Computed values

Ba<sub>2</sub>TiPbO<sub>6</sub> in Amm2
functional: DFT (PBEsol)
conduction-band effective mass: 0.57 m_0